Computed values

Fm3̄m Au(111) grown on Pnma InSbS₃(001) was studied in r2SCAN+rVV10, where its minimum distance across the interface d_min equals 2.50 Å and its interface dipole equals 0.428 eV.

Im3̄m W(100) grown on Fm3̄m BaO(100), coincidence cell 2 was studied in r2SCAN+rVV10, where its minimum distance across the interface d_min equals 1.94 Å and its interface dipole equals 3.59 eV.

Within r2SCAN+rVV10, P6₃/mmc Mg(0001) grown on P1̄ Mg₂V₂O₇(001) is found to have a minimum distance across the interface d_min of 1.93 Å and an interface dipole of -0.458 eV.

Fm-3m Pd(100) on I4/mmm Ba2SnO4(001) was studied in r2SCAN+rVV10, where its minimum distance across the interface d_min equals 2.24 Å and its interface dipole equals 2.83 eV.

Within r2SCAN+rVV10, P6̄m2 MoP(101̄0) grown on Pnma CaSc₂O₄(100), coincidence cell 4 is found to have a minimum distance across the interface d_min of 1.71 Å and an interface dipole of 3.13 eV.

Within r2SCAN+rVV10, Pnma IrSi(010) grown on P2₁/m ZrSe₃(001) is found to have a minimum distance across the interface d_min of 2.36 Å and an interface dipole of 0.175 eV.

Within r2SCAN+rVV10, Fm3̄m Au(110) grown on Immm Sr₂PdO₃(001) is found to have a minimum distance across the interface d_min of 2.30 Å and an interface dipole of 2.43 eV.

Within r2SCAN+rVV10, P6₃mc MoN(112̄0) grown on Fm3̄m K₂Te(111) is found to have a minimum distance across the interface d_min of 2.66 Å and an interface dipole of 2.51 eV.